Computed values

| crystal | space group | system | theory | remark | result |
|---|---|---|---|---|---|
| an isolated pair of neutral Ar and Sn atoms | - | lowest electronic state found, relative to the separate atoms | scalar-relativistic r2SCAN | not checked against measurements | two-body interaction energy at 0.25 Å separation 9395.1 eV; two-body interaction energy at 0.3 Å separation 6273.5 eV; two-body interaction energy at 0.35 Å separation 4249.2 eV; two-body interaction energy at 0.4 Å separation 2984.0 eV; two-body interaction energy at 0.45 Å separation 2167.7 eV; two-body interaction energy at 0.5 Å separation 1619.8 eV |
| the reaction CH3CHCHC(CH3)O* → CH3CCHC(CH3)O* + H* on Al/Ir-terminated IrAl(110) | - | - | harmonic transition-state theory on optB88-vdW//rev-vdW-DF2 | the same calculation in rev-vdW-DF2 missed its lab check on barriers | log10(k_1/s⁻¹), forward step, T = 200 °C 4.9; log10(k_1/s⁻¹), forward step, T = 300 °C 6.4; log10(k_1/s⁻¹), forward step, T = 400 °C 7.5; 300 °C reverse rate constant per site at unit coverages, log10(k/s⁻¹) 3.7; reactive sticking coefficient at 300 °C (log10) 0.0 |
| bare Pt(111) slab | - | one impact of a neutral 6.8 eV Xe atom, incident at 45° from the normal, on a line that passes 1.59 Å from Pt at the top and 1.69 Å from Pt at the top, slab at 0 K, depths below the host's highest atom, negative above it | r2SCAN molecular dynamics | one trajectory, not a mean | projectile–nearest-atom separation at 113.7 fs 2.24 Å; projectile–nearest-atom separation at 136.4 fs 2.46 Å; projectile–nearest-atom separation at 193.3 fs 2.86 Å; projectile–nearest-atom separation at 246.8 fs 3.45 Å; projectile–nearest-atom separation at 299.8 fs 4.12 Å; projectile–nearest-atom separation at 353.2 fs 4.77 Å |
| isolated Ti⁰–Pt⁰ atom pair | - | lowest electronic state found | scalar-relativistic r2SCAN | - | energy separation of the two lowest-lying electronic configurations found at an internuclear distance of 0.3 Å 0.55 eV; energy separation of the two lowest-lying electronic configurations found at an internuclear distance of 0.35 Å 0.40 eV; energy separation of the two lowest-lying electronic configurations found at an internuclear distance of 0.45 Å 0.08 eV; energy separation of the two lowest-lying electronic configurations found at an internuclear distance of 0.5 Å 0.57 eV; energy separation of the two lowest-lying electronic configurations found at an internuclear distance of 0.6 Å 0.26 eV; energy separation of the two lowest-lying electronic configurations found at an internuclear distance of 0.7 Å 0.90 eV |
| amorphous Si3N4 with 4.3 NH2 and 4.3 NH per 100 Å² of surface | - | reaction [C4H7O2]* + MoO2Cl2 → Cl* + [C4H7O2]MoO2Cl at a full inhibitor layer of butanoic acid (bound by nPrCOOH + NH2* → C4H7O2* + NH3; 4.3 per nm²), less one molecule per cell,, 1.16 nm² cell, gas at 10 Pa | transition-state theory on rev-vdW-DF2//r2SCAN+rVV10 | not checked against measurements; an unconfirmed saddle; its edge-sharing tetrahedra may be unusually reactive; one patch of a glass that a learned potential made; the slab has a lower form; with estimated vibrations | log k (base 10, k in s⁻¹) for the surface reaction from the adsorbed state at 400 °C 0.8 |
| gaseous LaCp2(SiH3) | - | - | PBE0-D3(BJ) | - | closest La-C separation between the central atom and its ligands 2.744 Å; longest La–C distance from central atom to ligand 2.789 Å; r(La-Si) between the central atom and the ligand 3.037 Å; central La atomic charge from intrinsic atomic orbitals 1.01 e; QTAIM atomic charge q(La) at the central atom 1.76 e |
| Zn and Nb co-doped wurtzite GaN (16.7% and 8.33% of cation sites, respectively) | - | stress-free, one quasi-random Ga36Zn8Nb4N48 cell | DFT (LDA) | not checked against measurements | squared thickness-mode coupling factor k_t² 2.4 % |
| diamond-cubic Ge | Fd-3m, #227 | C-vacancy complex (V_Ge–C_Ge), net spin 1 μB at charge -1 and 2 μB at charge -2 | DD-r2SCAN + one-dimensional multiphonon theory with HSE06 coupling | the spin is unsure; depends on the cell's size; from an extrapolated curve; other routes probably dominate; such values missed their lab check badly, and real capture can be far faster | σ_n(T = 300 K) for direct multiphonon capture of an electron at a defect of charge -1 1.6e-18 cm² |
| α-cristobalite SiO2(101) with 4.9 single silanols per nm² | - | N atom (in C10H31N5Ta; bonded to H, 2 C and Ta) of reacted Ta(NMe2)5 (turned into C10H31N5Ta (with H from the slab, on O)), coverage 0.61 per nm² | PBEsol ΔSCF on r2SCAN+rVV10 geometries | its lab check passed, but had no case like this; other products may be lower | N 1s BE (vs. E_vac of the adsorbate-free surface, one-point calibration to experiment) 405.14 eV |
| Ta3N5 (tantalum nitride) | Cmcm, #63 | H interstitial defect (H_i) | DD-RSH-CAM | - | d_NN(H–N) at q = +1 1.03 Å |
| reaction Mo(N(CH3)2)4* → Mo(CH3NCH2)(N(CH3)2)3* + H* on Mo(110) precovered with 3.4 N(CH3)2 per nm² | - | 1.75 nm² cell | optB88-vdW//rev-vdW-DF2 | the same calculation in rev-vdW-DF2 missed its lab check on clean surfaces' barriers; the barrier may be too low, as DFT didn't follow the whole path | E_a from the adsorbed reactant 0.29 eV; saddle-point energy with respect to the gaseous reactant -0.63 eV; TS energy shift, covered minus clean surface, gas-referenced 2.90 eV |
| interstitial H in amorphous InGaZnO4 (cooling rate of 3 × 10¹² K/s) | - | charge +1, as a hydroxyl whose O is bonded to In at 2.11 Å, In at 2.14 Å, with the next O 1.93 Å from H | DFT-r2SCAN | a learned potential made the glass; this method's wavenumbers just missed their lab check | harmonic wavenumber of the O–H stretching mode 3425 cm⁻¹; R_O-H 0.980 Å; QTAIM charge of H 0.60 e |
| h-BN | P63/mmc | interstitial Pd | DFT-HSE06 | a lower state may be missing; this method missed its lab check | lowest value of q among the stable charge states -2 e |
| Si(001)-2×1 with adsorbed H on all spectator sites | - | band of the bend of SiH bonded to two Si (mixed with the bend of H bonded to two Si; the lower in wavenumber of 2 such; one mode per cell) at the reacting site after the step Cl* + H* → HCl(g) (with both atoms from the first of two neighbouring top atoms that aren't dimerised (SiH-Cl and SiH-H); each site atom also has an outer H), 2.4 nm² cell | r2SCAN+rVV10 | the product may have lower forms | harmonic frequency ω 477 cm⁻¹; ω_harm (D in place of H) 339 cm⁻¹ |
| α-Al2O3(0001) (hydroxylated, 15.3 μ-OH/nm²) | - | ordered monolayer of the silanetriol C11H26O4Si (O-H* + R-Si(OH)3 → O-Si(OH)2R* + H2O, R = 11-hydroxyundecyl), 5.11 molecules per nm², 1 per cell | rev-vdW-DF2 | not checked against measurements; the silanes aren't cross-linked | average reaction energy per adsorbate (uncoated surface and gas as reference, negative = favourable) -0.87 eV; reaction energy per unit area relative to the uncoated surface and gas-phase molecules (negative = favorable) -4.4 eV/nm² |
| atomic H adsorbed on fluorinated bixbyite Y2O3(111), with 3.1 bridging F per nm² | - | coverage 0.52 per nm² | RPBE-D3//r2SCAN+rVV10 | not checked against measurements | adsorption energy E_ads (negative = exothermic) -1.16 eV; adsorption energy relative to ½ H2 1.12 eV |